DFT results

When the reaction Si-O + HBr → Si-Br + H-O of one molecule with one Si-O bond in amorphous SiO2 with one OH group to six Si (modelled as Si36O75H6) (at one 1.61 Å bond picked for a low product, with the attacked Si bonded to 4 O, and the leaving O to 2 Si at an angle of 141° to the bond, in the product) is calculated with r²SCAN+rVV10 (remark: the glass is a bond-switching model), the Si–O distance (attacked atom to leaving atom) is 3.16 Å, the d(Si–Br) between the attacked atom and the Br from the molecule is 2.20 Å, the separation of the migrating hydrogen from the molecule-derived bromine is 3.18 Å and the interatomic distance between the departing O and the migrating H is 0.97 Å.
When the reaction Si-O + H2S → Si-SH + H-O of one molecule with one Si-O bond in organosilicate glass (SiCOH) with one methyl group to each Si (modelled as Si22C22O33H66) (at one 1.63 Å bond picked for a low transition state, with the attacked Si bonded to 3 O and 1 C, and the leaving O to 2 Si at an angle of 132° to the bond, at the transition state) is calculated with r²SCAN+rVV10 (remark: the glass is a bond-switching model), the Si–O distance (attacked atom to leaving atom) is 1.94 Å, the d(Si–S) between the attacked atom and the S from the molecule is 2.37 Å, the separation of the migrating hydrogen from the molecule-derived sulfur is 2.20 Å and the interatomic distance between the departing O and the migrating H is 0.98 Å.
We ran r²SCAN+rVV10 on the reaction Si-O + HBr → Si-Br + H-O of one molecule with one Si-O bond in H-free amorphous silicon oxycarbide with 9 at.% C (Si$_{42}$C$_{10}$O$_{64}$ model) (one representative Si–O–Si bridge (angle 131°, bond to be broken 1.67 Å), attacked Si linked to 3 O and 1 C, leaving O to 2 Si, molecule alongside but not yet reacted) (remark: the glass is a bond-switching model) and found that its Si–O distance (attacked atom to leaving atom) is 1.67 Å, its d(Si–Br) between the attacked atom and the Br from the molecule is 5.81 Å, its separation of the migrating hydrogen from the molecule-derived bromine is 1.47 Å and its interatomic distance between the departing O and the migrating H is 5.58 Å.